First-principles data

[r²SCAN] LaAu7Zn5 (Imm2, #44): ΔH_f = -0.40 eV per atom
[r²SCAN] Ti5Te8 (C2/m), no spin: ΔH_f = -0.84 eV per atom
[r²SCAN] Si2BP (I-42d): ΔH_f = -0.20 eV per atom
[r2SCAN+rVV10] Zn2AlO2N (Cmc21): ΔH_f = -1.73 eV per atom
[r2SCAN+rVV10] K2Li2SnTe4 (Ibam, #72): ΔH_f = -0.94 eV per atom
[r2SCANh] Be8Cd7PbGe16P32 (I-4, #82): ΔH_f = -0.18 eV per atom
[HSE06] Ga4Al2O9 (P-3c1, #165): ΔH_f = -2.33 eV per atom
[r²SCAN] BiInTa2O8 (P-1): ΔH_f = -2.50 eV per atom
[r²SCAN] Sc2PtSi3 (Fmmm, #69): ΔH_f = -0.92 eV per atom
[r²SCAN] double perovskite Ca2NiOsO6: ΔH_f = -2.09 eV per atom
[r²SCAN] Ho2NiIn (P4/mmm, #123): ΔH_f = -0.50 eV per atom
[r²SCAN] YRe2SiC (Cmcm, #63): ΔH_f = -0.54 eV per atom
[r2SCAN+U] NaGdTi2O6 (Pmn21, #31): ΔH_f = -3.30 eV per atom
[r2SCANh] In31AlN32 (Pm-3m, #221): ΔH_f = 0.04 eV per atom
[r²SCAN] Co2Al2Si (P-3m1, #164): ΔH_f = -0.45 eV per atom
[LDA] CaRh2Ge2 (I4/mmm): ΔH_f = -0.85 eV per atom